Q: What does PET-OMat-S+D3(BJ) (machine-learned potential) give for fluorite titanium(IV) oxide?
A: The total energy with respect to the P42/nmc structure is 153.2 meV/atom.